First-principles data

Within r2SCAN on HSE06 geometries, a beryllium dopant on a carbon site in 4H-SiC (4H polytype, charge +3, spin 1/2, on the quasi-cubic site of C, about C1 symmetry, nucleus: Si with 3 C at 1.82 to 1.89 Å and 1 Be at 2.24 Å, 3.4 Å from the atom with the most spin) is found to have a Voronoi atomic spin population ρ of 0.178 electrons.

Within PBEsol on HSE06 geometries, a barium–niobium defect pair (Ba<sub>Hf</sub>–Nb<sub>Hf</sub>) in monoclinic HfO<sub>2</sub> (charge 0, spin 1/2, about C1 symmetry, nucleus: Hf with 7 O at 2.03 to 2.22 Å, 2.17 Å from the atom with the most spin) (remark: this charge is never the stable one) is found to have a Voronoi atomic spin population ρ of -0.005 electrons.